{"compound": "a-InGaZnO4 at a low density of 5.53 g/cm³", "system": "Ga atom (bonded to 4 O; 3.86 Å from the defect) at an O vacancy holding one H (charge +1; as H on metal; the missing O was bonded to 2 In, 1 Ga and 1 Zn; nearest metals Ga at 1.7 Å, Zn at 2.0 Å, In at 2.6 Å, In at 2.9 Å and Ga at 3.2 Å)", "method": "HSE06 on r2SCAN geometries", "remark": "such values missed their lab check; a learned potential made the glass", "nuclear quadrupole coupling constant C_Q of ⁷¹Ga [MHz]": -7.6}